Simulation summary

With PET-OMat-S (machine-learned potential), we obtain for monoclinic Ni$_{3}$Al$_{5}$ in No. 12 (under biaxial strain of +1.5% in the (001) plane) a volume of 13.5 Å³/atom.
With HSE12, we obtain for tetragonal Co$_{2}$PtAl$_{3}$ in No. 123 a volume of 12.1 Å³/atom.
Calculations on tetragonal Sr$_{2}$Sc$_{2}$O$_{5}$ in No. 123 ((100) plane strained biaxially by -2.25%, remaining dimensions unchanged) with DD-r2SCANH yield a calculated VBM–CBM gap of 4.58 eV.
Calculations on hexagonal NiAuCu$_{3}$In in No. 187 with TM yield a DOS near E$_{F}$ (about ±0.2 eV) of 0.380 states/eV per atom.
Calculations on orthorhombic Yb$_{2}$AgAuIn$_{4}$ in No. 38 (uniaxial strain ε = +1.5% along [010]) with rMS-RPBEl (remark: 4f levels left out) yield a calculated VBM–CBM gap of 0.00 eV.
Calculations on Ni3Sn-type Ti$_{3}$In (ε = +1% along [1-100], all other strain components zero) with SevenNet-l3i5 (machine-learned potential) yield a strain energy of 0.718 meV/atom and a uniaxial stress σ (positive in tension) of 1.264 GPa.
Calculations on gamma-TiCu in No. 129 with PBEsol+D3(BJ)-ATM yield a DOS near E$_{F}$ (about ±0.2 eV) of 0.580 states/eV per atom and an average Fermi velocity of 4.060 10⁵ m/s.
Calculations on rhombohedral In$_{2}$Tl$_{2}$Al$_{3}$As$_{7}$ in No. 160 with SevenNet-0 (machine-learned potential) (remark: without LO-TO splitting) yield a highest phonon wavenumber at q = 0 (without LO–TO splitting) of 306 cm^-1.